Task: estimate the r2SCAN result for CaCo2O4 (space group Pnma).
Answer: calculated VBM–CBM gap 1.2 eV

Q: What does PBEsol give for Cu2ClBr (space group Amm2)?
A: The formation energy from the elements is -0.2 eV/atom.

Task: estimate the PBEsol result for B11 TiAg (space group P4/nmm) (external pressure of 6 GPa).
Answer: calculated VBM–CBM gap 0.0 eV

Q: What does r2SCAN give for a sheet of HfTaS2Te2 (-0.5% biaxial strain in its plane)?
A: The D(E) averaged from about 0.2 eV below to about 0.2 eV above E_F is 0.463 states/eV per atom, the strain energy is 0.721 meV atom⁻¹ and the avg. in-plane σ_2D (tension > 0) is -0.430 N/m.

Q: What does MACE-MPA-0 (machine-learned potential) give for BaCaSn2O6 (space group P4/mmm) (-1.6% biaxial strain in the (001) plane)?
A: The mean atomic volume is 14 Å³/atom.

Task: estimate the PBE+D3(BJ) result for InBNAs (space group P-6m2).
Answer: ρ 4.877 g/cm³, average nearest-neighbor distance ⟨d_NN⟩ 2.013 Å, lattice constant a 3.487 Å, c-axis length 6.936 Å and average nearest-neighbor distance at the 3-coordinate In site 2.013 Å

Task: estimate the PET-OMat-S (machine-learned potential) result for GaInAsBi (space group Pmm2).
Answer: VRH shear modulus G 18.64 GPa and VRH Young's modulus 48.33 GPa

Task: estimate the PBEsol result for Ta2O5 (tantalum oxide) (space group Cmmm) ((100) plane strained biaxially by +1%) (remark: doubtful).
Answer: conduction-band effective mass 0.42 m_0